DFT results

With r2SCAN+rVV10, we obtain for tetragonal Hf5ZrRh4Cu2 intermetallic (I4/mmm, no. 139) a mean density of states in a window of roughly ±0.4 eV centred on EF of 0.724 states/eV per atom and a formation energy referenced to the P4/mmm phases of Hf3Rh2Cu and Zr3Rh2Cu of 6.981 meV/atom.

With HSE, we obtain for tetragonal sodium copper carbide (NaCuC2) (P4/mmm, no. 123) (+0.5% uniaxial strain along [100]) a calculated energy band gap of 2.04 eV.

Calculations on trigonal chromium cadmium indium fluoride (CrCdInF6) (P312, no. 149) with PET-OMat-S (machine-learned potential) yield a cell volume per atom of 18.1 A^3/atom.

Calculations on CdAl4P4Te (R3m) (-2% uniaxial strain along [11-20]) with GGA-PBEsol yield a strain energy Es of 2.937 meV/atom and an axial stress under uniaxial loading (tensile positive) of -2.062 GPa.

With GGA-PBEsol, we obtain for monoclinic rubidium beryllium fluoride (RbBe2F5) (C2, no. 5) (+4.5% shear strain between [001] and [010]) a strain energy Es of 1.071 meV/atom and a shear stress of 0.534 GPa.

With r2SCAN+SOC, we obtain for cubic SiC2N4 (Pn-3m, no. 224) a cell volume per atom of 20.9 A^3/atom.

With vdW-DF3-opt2, we obtain for tetragonal vanadium telluride (V2Te) (P4/nmm, no. 129) a bulk modulus B of 68 GPa.

Calculations on orthorhombic CuGe2Sb3 (Imm2, no. 44) with LDA yield a calculated energy band gap of 0.00 eV.

With PBEsol+D3(BJ), we obtain for orthorhombic barium calcium oxide (Ba3CaO4) (Cmmm, no. 65) a calculated Eg^dir of 1.579 eV.

With r²SCAN, we obtain for monoclinic Fe2CoPt6Ni3 intermetallic (C2/m, no. 12) (remark: doubtful: the differences between the cells may be largely numerical noise or rounding) a highest Γ-point phonon frequency of the simulation cell of 245.1 cm-1.

Calculations on hexagonal cobalt tin oxide (CoSnO2) (P6_3/mmc, no. 194) with r²SCAN (remark: without LO-TO splitting) yield an ω_max(Γ) of 581 cm-1.

Calculations on Zr2N2O (I4/mmm) with r²SCAN yield a cell volume per atom of 17.8 A^3/atom.

With MACE-MPA-0 (machine-learned potential), we obtain for rhombohedral cadmium zinc telluride (Cd3ZnTe4) (R3m, no. 160) (remark: without LO-TO splitting) an ω_max(Γ) of 168 cm-1.

Calculations on hexagonal barium strontium gallium silicide (Ba3SrGa4Si4) (P-6m2, no. 187) (-1.5% uniaxial strain along [0001]) with r²SCAN yield a cell volume per atom of 25.8 A^3/atom.

Calculations on trigonal Al4N3P (P3m1, no. 156) with HSE yield a ΔHf of -1.05 eV atom⁻¹.

With r²SCAN, we obtain for cubic Ba3La intermetallic (Pm-3m, no. 221) an average electron speed at the Fermi level of 2.572 10⁵ m/s.

With MS-PBEl, we obtain for monoclinic tantalum tungsten oxide (Ta2WO8) (Cm, no. 8) a cell volume per atom of 14.1 A^3/atom.

With r²SCAN, we obtain for Rb2CaCl2I2 (I4/mmm) (at 1.5 GPa) a volume change of -7.131 %.

Calculations on SC16 GaAs (+2.25% biaxial strain in the (111) plane, other dimensions held) with HISS yield a strain energy Es of 12.00 meV/atom and an average of the two in-plane principal stresses (tension taken as positive) of 3.879 GPa.

Calculations on trigonal titanium niobium tin carbide (TiNbSnC) (P-3m1, no. 164) (on the lattice of TiNbGaC) with r2SCAN+rVV10 yield a mean density of states in a window of roughly ±0.2 eV centred on EF of 0.388 states/eV per atom.

Calculations on trigonal Y3As2Bi (P-3m1, no. 164) (+1.6% biaxial strain in the (0001) plane, other dimensions held) with PET-OMat-S (machine-learned potential) (remark: without LO-TO splitting) yield an ω_max(Γ) of 178 cm-1.

Calculations on ilmenite-type MgSiO3 (+1.5% uniaxial strain along [0001]) with N12-SX yield a calculated energy band gap of 8.60 eV. Measurements on unstrained MgSiO3 (enstatite, Pbca) find a band gap of 8.8 eV (300 K, normal-incidence specular reflectance).

Calculations on monoclinic Sn3Pb3S2Se4 (C2, no. 5) (+0.5% biaxial strain in the (010) plane) with r2SCAN+SOC yield a cell volume per atom of 27.8 A^3/atom.

With PBEsol+SOC, we obtain for hexagonal NiAg2Sn2 intermetallic (P-6m2, no. 187) (on the lattice of NiCu2Sn2) a mean density of states in a window of roughly ±0.2 eV centred on EF of 0.254 states/eV per atom.

With LDA, we obtain for tetragonal Ag3ZnIn2 intermetallic (P4/mmm, no. 123) (on the lattice of Mg3ZnIn2) a mean density of states in a window of roughly ±0.2 eV centred on EF of 0.331 states/eV per atom.

With LDA, we obtain for cubic Na2AgSn intermetallic (F-43m, no. 216) (remark: without LO-TO splitting) an ω_max(Γ) of 204 cm-1.

With PET-OMat-S (machine-learned potential), we obtain for rhombohedral SnGe4S2Se3 (R3m, no. 160) (remark: without LO-TO splitting) an ω_max(Γ) of 261 cm-1.

With MACE-MPA-0 (machine-learned potential), we obtain for trigonal LiScSTe (P3m1, no. 156) (on the lattice of LiLuSTe) a lowest q = 0 optical phonon frequency ν_opt (minus sign if imaginary) of 84.60 cm-1.

Calculations on monoclinic In3GaAs2Sb2 (C2/m, no. 12) with GGA-PBEsol yield a ΔHf of -0.01 eV atom⁻¹.

With GGA-PBEsol, we obtain for tetragonal SrMg2PtIn intermetallic (I4mm, no. 107) a lowest q = 0 optical phonon frequency ν_opt (minus sign if imaginary) of 70.39 cm-1, an e-ph resistivity at 300 K (I ∥ ab) of 17.00 μΩ·cm, a phonon-limited resistivity along the c axis at 300 K of 11.49 μΩ·cm, a dimensionless electron–phonon coupling λel-ph of 0.376 and an electron mean free path λ (300 K) of 8.863 nm.

Calculations on tetragonal beryllium cadmium oxide (BeCdO2) (I-42d, no. 122) (-1% uniaxial strain along [100]) with r²SCAN yield a cell volume per atom of 10.4 A^3/atom.

Calculations on monoclinic Cs2Ag2Cd2Te3Se (C2, no. 5) with r2SCAN+D3(BJ)-ATM yield a cell volume per atom of 32.4 A^3/atom.